When a Zn atom (bonded to 4 O at 1.94 to 2.05 Å) in non-crystalline Ga-Zn oxide of metal composition Ga:Zn = 1:1 (defect-free, quenched sample 8) is calculated with r2SCAN (remark: such values missed their lab check; a learned potential made the glass), the ⁶⁷Zn C_Q is 19.0 MHz and the asymmetry η$_{Q}$ of the quadrupole coupling tensor is 0.87.
When a Zn atom (bonded to 4 O; 3.34 Å from the defect) at an O vacancy (charge 0; the missing O was bonded to 1 Ga and 2 Zn; nearest metals Zn at 1.6 Å, Zn at 1.6 Å, Ga at 1.6 Å, Zn at 3.3 Å and Zn at 3.4 Å) in non-crystalline Ga-Zn oxide of metal composition Ga:Zn = 1:2 is calculated with HSE06 on r²SCAN geometries (remark: such values missed their lab check; a learned potential made the glass), the ⁶⁷Zn C_Q is 15.9 MHz.
When a Zn atom (bonded to 4 O; 3.94 Å from the defect) at an O vacancy holding one H (charge -1; as H on metal; the missing O was bonded to 2 In and 2 Zn; nearest metals Zn at 1.9 Å, In at 1.9 Å, Zn at 2.1 Å, In at 2.4 Å and Zn at 2.7 Å) in non-crystalline In-Zn oxide of metal composition In:Zn = 1:3 is calculated with r2SCAN (remark: such values missed their lab check; a learned potential made the glass; it may ionize in a larger cell; metals trap two of the electrons, and in HSE06 such forms are almost never as stable as charge +1), the ⁶⁷Zn C_Q is -11.8 MHz and the asymmetry η$_{Q}$ of the quadrupole coupling tensor is 0.25.
When a Zn atom (bonded to 4 O; 3.36 Å from the defect) at interstitial H (charge -1; as H on metal; nearest metals In at 1.8 Å, In at 2.0 Å, Zn at 2.5 Å, Zn at 2.7 Å and In at 2.9 Å) in amorphous InGaZnO_x (In/Ga/Zn molar ratio 5/1/3) is calculated with LAK on r²SCAN geometries (remark: such values missed their lab check; a learned potential made the glass; usually not the lowest form at this charge), the ⁶⁷Zn C_Q is -21.8 MHz.
We ran LAK on r²SCAN geometries on a Zn atom (neighbours O at 1.87, 1.88 and 1.93 Å; nearest metal Zn at 2.88 Å; 2.32 Å from the defect) at an O vacancy (charge +2; the missing O was bonded to 4 Zn; nearest metals Zn at 2.0 Å, Zn at 2.1 Å, Zn at 2.3 Å, Zn at 2.5 Å and Zn at 3.5 Å) in non-crystalline In-Zn oxide of metal composition In:Zn = 1:2 (remark: such values missed their lab check; a learned potential made the glass; includes a lasting rearrangement of the glass) and found that its ⁶⁷Zn C_Q is 54.7 MHz and its asymmetry η$_{Q}$ of the quadrupole coupling tensor is 0.19.
When a Zn atom (bonded to 6 O; 3.82 Å from the defect) at interstitial H (charge -1; as H on metal; nearest metals Ga at 1.7 Å, Zn at 1.8 Å, Ga at 2.2 Å, Zn at 3.0 Å and Ga at 3.1 Å) in non-crystalline Ga-Zn oxide of metal composition Ga:Zn = 2:1 is calculated with HSE06 on r²SCAN geometries (remark: such values missed their lab check; a learned potential made the glass; usually not the lowest form at this charge), the ⁶⁷Zn C_Q is 9.4 MHz.
We ran HSE06 on r²SCAN geometries on a Zn atom (bonded to 4 O; 3.35 Å from the defect) at interstitial H (charge +1; as a hydroxyl; nearest metals Ga at 2.4 Å, In at 2.6 Å, Zn at 2.9 Å, In at 3.1 Å and In at 3.2 Å) in amorphous InGaZnO_x (In/Ga/Zn molar ratio 5/1/6) (remark: such values missed their lab check; a learned potential made the glass) and found that its ⁶⁷Zn C_Q is -19.2 MHz.
We ran LAK on r²SCAN geometries on a Zn atom (bonded to 4 O; 3.17 Å from the defect) at interstitial H (charge -1; as H on metal; nearest metals Zn at 1.8 Å, In at 1.8 Å, Zn at 3.2 Å, Ga at 3.4 Å and Ga at 3.7 Å) in amorphous InGaZnO_x (In/Ga/Zn molar ratio 4/1/1) (remark: such values missed their lab check; a learned potential made the glass; usually not the lowest form at this charge; includes a lasting rearrangement of the glass) and found that its ⁶⁷Zn C_Q is -28.4 MHz.
We ran HSE06 on r²SCAN geometries on a Zn atom (bonded to 4 O; 3.78 Å from the defect) at an O vacancy with one H 2.6 Å away (charge +1; as H on metal; the missing O was bonded to 1 In and 3 Zn; the metals nearest to the vacant site are Zn at 2.4 Å, Zn at 2.6 Å, Zn at 2.7 Å, In at 2.9 Å and Zn at 3.1 Å) in non-crystalline In-Zn oxide of metal composition In:Zn = 1:5 (remark: such values missed their lab check; a learned potential made the glass; includes a lasting rearrangement of the glass; the sign means little, as η is near 1) and found that its ⁶⁷Zn C_Q is -27.3 MHz.
We ran HSE06 on r²SCAN geometries on a Zn atom (bonded to 4 O at 1.93 to 1.99 Å) in amorphous InGaZnO_x (In/Ga/Zn molar ratio 2/1/3) (defect-free, quenched sample 5) (remark: such values missed their lab check; a learned potential made the glass) and found that its ⁶⁷Zn C_Q is -8.4 MHz.
When a Zn atom (bonded to 4 O; to 5 O without the defect; 2.35 Å from the defect) at an O vacancy (charge +2; the missing O was bonded to 5 Zn; nearest metals Zn at 2.3 Å, Zn at 2.3 Å, Zn at 2.4 Å, Zn at 2.6 Å and Zn at 2.7 Å) in non-crystalline Ga-Zn oxide of metal composition Ga:Zn = 1:5 is calculated with r2SCAN (remark: such values missed their lab check; a learned potential made the glass; includes a lasting rearrangement of the glass; the sign means little, as η is near 1), the ⁶⁷Zn C_Q is -15.4 MHz and the asymmetry η$_{Q}$ of the quadrupole coupling tensor is 0.95.
When a Zn atom (bonded to 4 O; 3.85 Å from the defect) at interstitial H (charge -1; as H on metal; nearest metals Ga at 1.5 Å, Ga at 2.6 Å, Ga at 2.8 Å, Ga at 3.4 Å and Zn at 3.4 Å) in amorphous In-Ga-Zn oxide (In:Ga:Zn = 1:2:1) is calculated with HSE06 on r²SCAN geometries (remark: such values missed their lab check; a learned potential made the glass; usually not the lowest form at this charge; includes a lasting rearrangement of the glass), the ⁶⁷Zn C_Q is 35.5 MHz.
When a Zn atom (bonded to 4 O; 3.72 Å from the defect) at an O vacancy holding one H (charge -1; as H on metal; the missing O was bonded to 2 In and 2 Zn; nearest metals Zn at 1.9 Å, In at 2.1 Å, Zn at 2.7 Å, In at 3.0 Å and Ga at 3.2 Å) in amorphous InGaZnO_x (In/Ga/Zn molar ratio 1/1/2) is calculated with r2SCAN (remark: such values missed their lab check; a learned potential made the glass; metals trap two of the electrons, and in HSE06 such forms are almost never as stable as charge +1), the ⁶⁷Zn C_Q is -20.2 MHz and the asymmetry η$_{Q}$ of the quadrupole coupling tensor is 0.50.
We ran HSE06 on r²SCAN geometries on a Zn atom (bonded to 4 O at 1.90 to 2.02 Å) in amorphous In-Ga-Zn oxide (In:Ga:Zn = 1:3:6) (defect-free, quenched sample 7) (remark: such values missed their lab check; a learned potential made the glass) and found that its ⁶⁷Zn C_Q is -16.0 MHz.
When a Zn atom (bonded to 4 O; 2.68 Å from the defect) at interstitial H (charge +1; as a hydroxyl; nearest metals Ga at 2.4 Å, Zn at 2.7 Å, In at 2.7 Å, Ga at 2.8 Å and In at 3.2 Å) in amorphous InGaZnO_x (In/Ga/Zn molar ratio 3/2/1) is calculated with r2SCAN (remark: such values missed their lab check; a learned potential made the glass), the ⁶⁷Zn C_Q is 22.2 MHz and the asymmetry η$_{Q}$ of the quadrupole coupling tensor is 0.84.
When a Zn atom (bonded to 4 O; 3.88 Å from the defect) at interstitial H (charge -1; as a hydroxyl; nearest metals In at 2.4 Å, In at 2.7 Å, In at 2.7 Å, In at 3.3 Å and In at 3.4 Å) in amorphous In-Zn oxide (In:Zn = 2:1) is calculated with r2SCAN (remark: such values missed their lab check; a learned potential made the glass; it may ionize in a larger cell; metals trap two of the electrons, and in HSE06 such forms are almost never as stable as charge +1), the ⁶⁷Zn C_Q is 18.7 MHz and the asymmetry η$_{Q}$ of the quadrupole coupling tensor is 0.77.
We ran LAK on r²SCAN geometries on a Zn atom (bonded to 5 O; 2.77 Å from the defect) at an O vacancy (charge +2; the missing O was bonded to 2 Ga and 2 Zn; nearest metals Ga at 2.2 Å, Ga at 2.4 Å, Zn at 2.5 Å, Zn at 2.8 Å and Ga at 3.4 Å) in non-crystalline Ga-Zn oxide of metal composition Ga:Zn = 5:1 (remark: such values missed their lab check; a learned potential made the glass) and found that its ⁶⁷Zn C_Q is -10.0 MHz.
When a Zn atom (bonded to 4 O at 1.93 to 2.08 Å) in amorphous InGaZnO_x (In/Ga/Zn molar ratio 3/1/1) (defect-free, quenched sample 7) is calculated with HSE06 on r²SCAN geometries (remark: such values missed their lab check; a learned potential made the glass; the sign means little, as η is near 1), the ⁶⁷Zn C_Q is -13.9 MHz.
We ran HSE06 on r²SCAN geometries on a Zn atom (bonded to 4 O at 1.94 to 2.06 Å) in amorphous InGaZnO_x (In/Ga/Zn molar ratio 1/3/2) (defect-free, quenched sample 8) (remark: such values missed their lab check; a learned potential made the glass) and found that its ⁶⁷Zn C_Q is -19.1 MHz.
When a Zn atom (bonded to 4 O; 2.97 Å from the defect) at an O vacancy (charge +2; the missing O was bonded to 2 In and 2 Zn; nearest metals In at 2.4 Å, In at 2.7 Å, Zn at 2.7 Å, Zn at 2.7 Å and Zn at 2.7 Å) in non-crystalline In-Zn oxide of metal composition In:Zn = 1:1 is calculated with r2SCAN (remark: such values missed their lab check; a learned potential made the glass), the ⁶⁷Zn C_Q is 23.0 MHz and the asymmetry η$_{Q}$ of the quadrupole coupling tensor is 0.04.
We ran r2SCAN on a Zn atom (bonded to 4 O; 3.76 Å from the defect) at an O vacancy (charge 0; the missing O was bonded to 4 Zn; nearest metals Zn at 1.6 Å, Zn at 1.9 Å, Zn at 1.9 Å, Zn at 3.0 Å and In at 3.6 Å) in amorphous InGaZnO_x (In/Ga/Zn molar ratio 1/1/4) (remark: such values missed their lab check; a learned potential made the glass) and found that its ⁶⁷Zn C_Q is 37.7 MHz and its asymmetry η$_{Q}$ of the quadrupole coupling tensor is 0.60.